crystal & space group & system & observed & method & ionization energy [eV] \\
\hline
BiAg5O4 & P2_1/c & (0 1 0) surface plane, terminated by a half layer of Ag over O, from the bulk band edges & - & DFT-r2SCAN & 4.83 \\
rock salt lead telluride & Fm-3m & (1 1 1) surface plane, terminated by a half layer of Te over Pb, from the bulk band edges & PbTe (Fm-3m): ionisation energy = 5 eV (photoemission threshold) & DFT-HSE06 & 5.30 \\